Calculated properties

rigid-ion Morse (force field) run on tetragonal titanium orthosilicate in I-4, no. 82, +2% biaxial strain in the (001) plane, other dimensions held finished: strain energy per atom = 11.01 meV/atom, average in-plane stress (σxx + σyy)/2 (tensile > 0) = 4.234 GPa
rev-vdW-DF2 run on tetragonal Cu2GaBTe4 in I-4, no. 82, -1% uniaxial strain along [100] finished: strain energy per atom = 0.371 meV/atom, longitudinal stress in uniaxial tension (+) or compression (−) = -0.484 GPa
DFT (PBEsol) run on Cs2KRbAu4Se4 in Imm2, +1% uniaxial strain along [100] finished: strain energy per atom = 0.362 meV/atom, longitudinal stress in uniaxial tension (+) or compression (−) = 0.343 GPa
r2SCAN meta-GGA run on rhombohedral TlHF2 in R-3m, no. 166, -1% uniaxial strain along [0001] finished: strain energy per atom = 0.056 meV/atom, longitudinal stress in uniaxial tension (+) or compression (−) = -0.102 GPa
Tersoff (force field) run on beta-cristobalite silica in I-42d, no. 122, +3% uniaxial strain along [100] finished: strain energy per atom = 3.426 meV/atom, longitudinal stress in uniaxial tension (+) or compression (−) = 2.372 GPa
MACE-MPA-0 (machine-learned potential) run on trigonal Al2BPAs2 in P3m1, no. 156, -0.5% biaxial strain in the (0001) plane finished: strain energy per atom = 0.393 meV/atom, average in-plane stress (σxx + σyy)/2 (tensile > 0) = -0.644 GPa
MACE-MPA-0+D3(BJ) (machine-learned potential) run on tetragonal Cd2SnGeP4 in I-4, no. 82, +2.4% biaxial strain in the (100) plane finished: strain energy per atom = 5.583 meV/atom, average in-plane stress (σxx + σyy)/2 (tensile > 0) = 1.559 GPa
r2SCAN+rVV10 run on rhombohedral graphite (C) in R-3m, -0.8% biaxial strain in the (0001) plane finished: strain energy per atom = 4.747 meV/atom, average in-plane stress (σxx + σyy)/2 (tensile > 0) = -10.73 GPa
r2SCAN meta-GGA run on tetragonal SnSi2 in I-4m2, no. 119, -2% biaxial strain in the (001) plane finished: strain energy per atom = 8.394 meV/atom, average in-plane stress (σxx + σyy)/2 (tensile > 0) = -2.805 GPa
r2SCAN meta-GGA run on monoclinic NaAlSe2 in C2, no. 5, +1.2% uniaxial strain along [010] finished: strain energy per atom = 0.335 meV/atom, longitudinal stress in uniaxial tension (+) or compression (−) = 0.241 GPa
GFN1-xTB (tight binding) run on tetragonal platinum(II) sulfide in P42/m, no. 84, -4.5% uniaxial strain along [110] finished: strain energy per atom = 6.100 meV/atom, longitudinal stress in uniaxial tension (+) or compression (−) = -2.416 GPa
GFN1-xTB (tight binding) run on β-Ga2O3 in C2/m, -2.4% uniaxial strain along [100] finished: strain energy per atom = 1.999 meV/atom, longitudinal stress in uniaxial tension (+) or compression (−) = -2.422 GPa
SevenNet-0 (machine-learned potential) run on monoclinic InGaAlVAs4 in Pm, no. 6, +2.4% uniaxial strain along [100] finished: strain energy per atom = 2.474 meV/atom, longitudinal stress in uniaxial tension (+) or compression (−) = 1.307 GPa
MACE-MPA-0+D3(BJ) (machine-learned potential) run on monoclinic Na3LiSr2O4 in Cm, no. 8, +2% biaxial strain in the (100) plane finished: strain energy per atom = 4.332 meV/atom, average in-plane stress (σxx + σyy)/2 (tensile > 0) = 2.325 GPa
GFN1-xTB (tight binding) run on WZ gallium arsenide, -1.5% biaxial strain in the (11-20) plane finished: strain energy per atom = 3.768 meV/atom, average in-plane stress (σxx + σyy)/2 (tensile > 0) = -1.694 GPa
SevenNet-0+D3(BJ) (machine-learned potential) run on monoclinic ordered Sr0.5Ca0.5I2 in P2/m, no. 10, -2% biaxial strain in the (100) plane finished: strain energy per atom = 2.655 meV/atom, average in-plane stress (σxx + σyy)/2 (tensile > 0) = -0.485 GPa
r2SCAN+D3(BJ) run on orthorhombic rubidium hydrosulfide in Cmcm, no. 63, +2% biaxial strain in the (001) plane finished: strain energy per atom = 1.422 meV/atom, average in-plane stress (σxx + σyy)/2 (tensile > 0) = 0.443 GPa
rVV10 run on monoclinic ruthenium diselenide in C2/m, no. 12, +3.6% shear strain between [001] and [010] finished: strain energy per atom = 5.141 meV/atom, shear stress τ = 2.161 GPa
DFT (PBEsol) run on monoclinic ScInAl2N4 in P2/m, no. 10, -1% biaxial strain in the (001) plane finished: strain energy per atom = 3.590 meV/atom, average in-plane stress (σxx + σyy)/2 (tensile > 0) = -5.516 GPa
DFT (PBEsol) run on tetragonal PbSnSe2 in P4/mmm, no. 123, +1.6% biaxial strain in the (001) plane finished: strain energy per atom = 6.067 meV/atom, average in-plane stress (σxx + σyy)/2 (tensile > 0) = 2.153 GPa
r2SCAN meta-GGA run on orthorhombic Ga6AlAsSb6 in Imm2, no. 44, -0.5% uniaxial strain along [100] finished: strain energy per atom = 0.205 meV/atom, longitudinal stress in uniaxial tension (+) or compression (−) = -0.472 GPa
PET-OMat-S (machine-learned potential) run on rhombohedral cadmium cyanamide in R-3m, no. 166, +1.5% shear strain between [0001] and [11-20] finished: strain energy per atom = 0.189 meV/atom, shear stress τ = 0.272 GPa
EAM (force field) run on orthorhombic TaW3Mo4 in Pmmm, no. 47, -0.75% biaxial strain in the (100) plane finished: strain energy per atom = 2.687 meV/atom, average in-plane stress (σxx + σyy)/2 (tensile > 0) = -3.575 GPa
DFT (PBEsol) run on rhombohedral ordered Cd0.75Hg0.25Te in R3m, no. 160, +2.25% uniaxial strain along [1-100] finished: strain energy per atom = 2.175 meV/atom, longitudinal stress in uniaxial tension (+) or compression (−) = 0.920 GPa
DFT (PBEsol) run on tetragonal aluminum monoxycarbide in P-4m2, no. 115, +1% biaxial strain in the (001) plane finished: strain energy per atom = 1.421 meV/atom, average in-plane stress (σxx + σyy)/2 (tensile > 0) = 2.085 GPa
r2SCAN meta-GGA run on trigonal Sc2InGaO6 in P-3m1, no. 164, -3% uniaxial strain along [0001] finished: strain energy per atom = 8.708 meV/atom, longitudinal stress in uniaxial tension (+) or compression (−) = -7.296 GPa
HSE06 hybrid DFT run on hexagonal Ca2Cu2PAs in P-6m2, no. 187, -1.6% uniaxial strain along [1-100] finished: strain energy per atom = 2.538 meV/atom, longitudinal stress in uniaxial tension (+) or compression (−) = -2.648 GPa
PET-MAD-S 1.6 (machine-learned potential) run on wurtzite gallium phosphide in P63mc, no. 186, -2.25% biaxial strain in the (11-20) plane finished: strain energy per atom = 11.42 meV/atom, average in-plane stress (σxx + σyy)/2 (tensile > 0) = -4.133 GPa
DFT (PBEsol) run on thortveitite-type scandium pyrogermanate, +1.5% biaxial strain in the (100) plane, other dimensions held finished: strain energy per atom = 5.344 meV/atom, average in-plane stress (σxx + σyy)/2 (tensile > 0) = 4.487 GPa
r2SCAN meta-GGA run on orthorhombic zirconium germanate in Cmmm, no. 65, -1.5% biaxial strain in the (001) plane finished: strain energy per atom = 6.337 meV/atom, average in-plane stress (σxx + σyy)/2 (tensile > 0) = -6.193 GPa
r2SCAN meta-GGA run on GaBP2 in P3m1, +1.6% biaxial strain in the (10-10) plane finished: strain energy per atom = 7.018 meV/atom, average in-plane stress (σxx + σyy)/2 (tensile > 0) = 4.373 GPa
PBEsol+D3(BJ) run on tetragonal ordered AlAs0.5Sb0.5 in P-4m2, no. 115, -1.5% uniaxial strain along [110], other dimensions held finished: strain energy per atom = 1.841 meV/atom, longitudinal stress in uniaxial tension (+) or compression (−) = -1.464 GPa